DFT results

Compound, Space group, Functional, Computed E_gap [eV]
tetragonal BaCuInSi2, #119, r²SCAN, 0.00